Computed values

- Cs2PdH2 (001) surface (Pnnm), 13.6 Å film: r2SCAN meta-GGA IP 2.93 eV
- GeSi3C (R3m), Ga substituting for Si (site 3 of 6), 1 in 18: r2SCAN meta-GGA a-axis length 3.573 Å, cell parameter along the c axis 45.26 Å, relative change in volume per atom 0.029 %
- Ti2RuNiGe2 (Pmn2_1): HSE03 computed bandgap 0.00 eV
- Fe3Pb2Ge (P-6m2): PET-OMat-S (machine-learned potential) bulk elastic modulus 69 GPa
- Mn5Ga6 (010) surface (Immm), 9.2 Å film: HSE06 hybrid DFT DOS within ~0.2 eV of E_F 0.397 states/eV per atom, spin polarization near E_F -25.58 %, maximum site-projected spin moment 4.347 μB
- SrIn2P2 (R-3m), (11-20) surface, 4.1 Å film: r2SCAN meta-GGA computed lowest direct band-gap energy E_dir 1.369 eV
- Y4Hf2ZrO12 (P1): HSE06 hybrid DFT (remark: doubtful: it includes the strain energy of another functional's geometry) enthalpy of mixing ΔH_mix from the P-1 end members Y4Zr3O12 and Y4Hf3O12 -0.148 meV per atom
- Ti2MoC2Si (P3m1), neutral Mo-on-Ti antisite (site 3 of 4), 48-atom cell, from the pure elements: r2SCAN meta-GGA formation enthalpy 1.71 eV
- Cu6Zn (10-11) surface (R-3), 12.7 Å film: DFT-LDA (remark: doubtful: it includes the strain energy of another functional's geometry) surface energy γ 2.06 J/m^2
- BeZnSe2 (Pmn21), (110) surface, 10.2 Å film: DFT (PBEsol) electron affinity 3.76 eV
- ZrTiN2 (P3m1): DFT (PBEsol) DOS within ~0.4 eV of E_F 0.359 states/eV per atom
- RbBeCl3 (Cmc21): DFT (PBEsol) atomic volume 26.3 Å³ per atom